According to r²SCAN with semicore states, the 14 Zn atoms in a-InGaZnO (In:Ga:Zn = 3:1:1) (quenched sample no. 7, free of defects) (remark: such values missed their lab check; a learned potential made the glass) has an overall mean magnitude of the ⁶⁷Zn NMR quadrupolar coupling C_Q of 23.4 MHz, a mean abs(C_Q) of ⁶⁷Zn (11 sites, Zn–O CN = 4) of 23.4 MHz and a mean abs(C_Q) of ⁶⁷Zn (3 sites, Zn–O CN = 5) of 23.4 MHz.
At the LAK on r²SCAN geometries level, the 24 Zn atoms in a-InGaZnO4 (cooling rate 3 K/ps) (quenched sample no. 6, free of defects) (remark: such values missed their lab check; a learned potential made the glass) shows an overall mean magnitude of the ⁶⁷Zn NMR quadrupolar coupling C_Q of 21.4 MHz, a mean abs(C_Q) of ⁶⁷Zn (16 sites, Zn–O CN = 4) of 21.4 MHz and a mean abs(C_Q) of ⁶⁷Zn (7 sites, Zn–O CN = 5) of 16.6 MHz.
At the r²SCAN with semicore states level, the 42 Zn atoms in a-InGaZnO (In:Ga:Zn = 1:3:6) (quenched sample no. 5, free of defects) (remark: such values missed their lab check; a learned potential made the glass) shows an overall mean magnitude of the ⁶⁷Zn NMR quadrupolar coupling C_Q of 21.2 MHz, a mean abs(C_Q) of ⁶⁷Zn (32 sites, Zn–O CN = 4) of 20.9 MHz and a mean abs(C_Q) of ⁶⁷Zn (9 sites, Zn–O CN = 5) of 17.7 MHz.
At the r²SCAN with semicore states level, the 60 Zn atoms in amorphous Ga-Zn oxide (Ga:Zn = 1:5) (defect-free, quenched sample 3) (remark: such values missed their lab check; a learned potential made the glass) shows an overall mean magnitude of the ⁶⁷Zn NMR quadrupolar coupling C_Q of 22.5 MHz, a mean abs(C_Q) of ⁶⁷Zn (47 sites, Zn–O CN = 4) of 22.6 MHz and a mean abs(C_Q) of ⁶⁷Zn (11 sites, Zn–O CN = 5) of 17.0 MHz.